Calculated properties

| Formula | Space group | System | Method | Remark | Result |
|---|---|---|---|---|---|
| In<sub>3</sub>Te<sub>4</sub> | R-3m | r2SCAN structure | PBEsol + Boltzmann transport with a constant mean free path | the same calculation in r2SCAN missed its lab check; without dispersion, so weakly bound layers or chains may lie too far apart; so anisotropic that a polycrystal's value can lie far from the mean | apparent carrier concentration from the magnitude of the mean Hall coefficient at 295 K 0.263 ×10²² cm⁻³; Hall mobility per nm of mean free path at 295 K 5.90 cm²/Vs |
| non-crystalline In–Ga–Zn oxide with [In]:[Ga]:[Zn] = 2:2:1 | - | O atom (bonded to 3 In and 1 Zn; 3.77 Å from the defect) at interstitial H (charge -1; as H on metal; nearest metals Ga at 1.8 Å, Zn at 1.9 Å, In at 2.0 Å, Ga at 3.3 Å and Zn at 3.7 Å) | LAK on r²SCAN geometries | such values missed their lab check; a learned potential made the glass; usually not the lowest form at this charge | C_Q(¹⁷O) 2.20 MHz |
| Zr adatom on Al-terminated D023 Al3Zr(112) | - | ideal cut, lowest-energy termination | RPBE | not checked against measurements; uses lower magnetic states in which it wasn't relaxed | effective formation energy E<sub>f</sub>,eff at T = 300 °C, referenced to the stoichiometric bulk 1.61 eV |
| pristine α-Al<sub>2</sub>O<sub>3</sub>(0001) | - | C atom (bonded to 3 H and C; 2.7 Å above the adsorbate-free surface's top heavy atom) of intact adsorbed Ru(EtCp)2, coverage 0.73 per nm² | HSE06 ΔSCF on r²SCAN+rVV10 geometries | not checked against measurements | core-level C 1s binding-energy shift (relative to C bonded to 3 H and C in gaseous Ru(EtCp)2) 0.39 eV |
| HCN on Al/Ni-terminated NiAl(110) | - | - | detailed balance with unit sticking on RPBE//rev-vdW-DF2 | the same calculation in rev-vdW-DF2 missed its lab check on binding energies | log10 of the desorption rate constant in s⁻¹ at 200 °C 12.9; log10 of the desorption rate constant in s⁻¹ at 300 °C 13.5; log10 of the desorption rate constant in s⁻¹ at 400 °C 14.0 |
| gaseous IrO2I | - | name: iododioxoiridium | ωB97M-V without VV10//ωB97X-D3(BJ) | not checked against measurements | isotropic static electronic polarizability 11.3 Å3 |
| dissociative attachment of a free electron to MoOF<sub>3</sub> (gas phase, products MoOF<sub>2</sub>⁻ and F) | - | - | r²SCAN-D4//ωB97X-D3(BJ) | not checked against measurements | thermodynamic threshold (T = 0 K) 3.33 eV |
| ordered Hf<sub>0.5</sub>Zr<sub>0.5</sub>O<sub>2</sub> | Pc | vacancy–H defect pair (V<sub>Zr</sub>–H<sub>i</sub>), polar orthorhombic phase, Hf and Zr in alternate (001) planes, charge -1, C1 symmetry, local vibrational mode: the 3rd highest of 3, mainly a stretch of O-O | DFT (r2SCAN) | its lab check passed, but had no case like this | harmonic frequency ω 854 cm-1; harmonic vibrational frequency with ¹⁸O substituted for ¹⁶O at the defect O atom 829 cm-1; harmonic vibrational frequency with one ¹⁶O atom 1.48 Å from the defect's O replaced by ¹⁸O 832 cm-1 |